DFT results

* CoNiO2 (R-3m): GGA-PBE (remark: doubtful: it includes the strain energy of another functional's geometry) formation energy from the elements -0.8 eV atom⁻¹
* WNbS4 (Cm): GFN1-xTB (tight binding) N(E) within ~0.2 eV of E_F 0.733 states/eV per atom
* Li5In3O4 (C2/m): GGA-PBEsol formation energy from the elements -1.1 eV atom⁻¹
* CdY2P2Br2 (R3m): DFT-LDA (remark: doubtful: the gap is so narrow that the bands may be inverted) conduction-band effective mass 0.17 m0
* Ge2Si (I-4m2), -1% biaxial strain in the (001) plane: MACE-MPA-0 (machine-learned potential) (remark: without LO-TO splitting) highest phonon wavenumber at q = 0 (without LO–TO splitting) 343 cm^-1
* BiSe3 (P4/mmm): PBE+D4 formation energy from the elements 0.2 eV atom⁻¹
* BVC2 (P3m1): GGA-PBEsol formation energy from the elements 0.5 eV atom⁻¹
* cuprokalininite (Cr2CuS4): revPBE net spin moment 0.7 Bohr magnetons per atom; vs expt.: saturation moment per atom = 0.654 μB (spinel, 4 K)
* Ni3PdSi4 (Pm), -0.75% biaxial strain in the (001) plane: PET-OMat-S (machine-learned potential) mean atomic volume 13 Å3/atom
* ZnSnO2 (P3m1): r²SCAN mean atomic volume 16 Å3/atom
* Sn3HfS8 (R-3m), +1.5% biaxial strain in the (0001) plane, other dimensions held: r²SCAN conduction-band effective mass 0.43 m0
* SrPbTi2O6 (I4mm), -1.5% uniaxial strain along [100]: GGA-PBEsol calculated minimum direct band gap 2.106 eV
* ilmenite-type ZnGeO3: PET-OMat-S (machine-learned potential) G_H 49.48 GPa, Young's modulus E in the Hill approximation 134.8 GPa, second-order elastic constant C11 322.8 GPa, second-order elastic constant C12 140.2 GPa, second-order elastic constant C13 81.43 GPa, second-order elastic constant C33 241.5 GPa
* BiAuSeTe (P3m1), at 2 GPa: GGA-PBE lattice constant a 4.368 Å, c-axis length 7.507 Å, density 8.200 g cm⁻³, mean NN distance 2.770 Å
* CuY2CsS4 (Cmcm): r2SCAN+rVV10 formation energy from the elements -2.0 eV atom⁻¹
* Sn4S5Se3 (Cm), -0.8% uniaxial strain along [100]: MACE-MPA-0 (machine-learned potential) mean atomic volume 25 Å3/atom
* SnGeSi8C10 (Pm): HSE06@PBE calculated minimum direct band gap 2.015 eV
* WZrO5 (Pmn2_1): vdW-DF-cx (remark: doubtful: it includes the strain energy of another functional's geometry) formation energy from the elements -2.8 eV atom⁻¹
* BiSbSe2Br2 (P21/m): PBE+D3 conduction-band effective mass 0.33 m0
* Zr4CP4 (I4/mmm), +1.5% biaxial strain in the (001) plane: SevenNet-0 (machine-learned potential) mean atomic volume 24 Å3/atom
* orthorhombic Sb2S3, on the lattice of Sb2Se3: PBE+D3 calculated energy band gap 1.2 eV; vs expt.: unstrained Sb2S3 (stibnite, Pnma): band gap = 1.72 eV
* BiCsO3 (Pm-3m): GGA-PBEsol (remark: without LO-TO splitting) highest phonon wavenumber at q = 0 (without LO–TO splitting) 391 cm^-1
* ordered Cd0.5Zn0.5S (P3m1): SevenNet-0 (machine-learned potential) min. optical phonon freq. at Γ (imag. as negative) 58.77 cm^-1
* Sn2ReMoS8 (P3m1), -2% biaxial strain in the (0001) plane: PBE+D3(BJ) mean atomic volume 19 Å3/atom